Q: What does PBE0 give for YLaSi2O7 [C2]?
A: The calculated band gap is 7.36 eV.

Q: What does r²SCAN give for the (110) surface of tantalum tungsten titanium carbide Ta$_{2}$W$_{2}$TiC$_{5}$ [I4/mmm, No. 139] (4.4-Å-thick slab)?
A: The calculated band gap is 0.00 eV.

Task: estimate the LDA result for W2Se3Te [Pmc21].
Answer: calculated band gap 0.75 eV

Task: estimate the LDA result for ordered ZnS$_{0.4}$Te$_{0.6}$(11-20) surface [R3m, No. 160] (8.2-Å-thick slab).
Answer: calculated band gap 1.81 eV

Q: What does WC give for ordered TlSe$_{0.5}$S$_{0.5}$ [Ima2, No. 46]?
A: The calculated band gap is 0.30 eV.

Q: What does r²SCAN give for ordered W$_{0.5}$Mo$_{0.5}$O$_{3}$ [Imma, No. 74]?
A: The calculated band gap is 0.48 eV.

Task: estimate the r2SCAN+rVV10 result for ordered Sn$_{0.5}$Si$_{0.375}$Ge$_{0.125}$O$_{2}$ [Immm, No. 71].
Answer: calculated band gap 2.70 eV

Q: What does GLLB-SC give for tetragonal tin difluoride?
A: The calculated band gap is 5.02 eV.

Q: What does PBE give for the (11-20) surface of Mg2CdZn2S5 [R3m] (3.9 Å film)?
A: The calculated band gap is 2.61 eV.

Q: What does WC give for the (110) surface of yttrium scandium nitride YScN$_{2}$ [P4/mmm, No. 123] (4.7-Å-thick slab)?
A: The calculated band gap is 0.35 eV.

Q: What does HSE06@PBE give for NaLiNb2O6 [R3]?
A: The calculated band gap is 6.05 eV.

Task: estimate the PBEsol result for ordered Hf$_{0.5}$Ti$_{0.5}$N(110) surface [P4/mmm, No. 123] (4.3-Å-thick slab).
Answer: calculated band gap 0.00 eV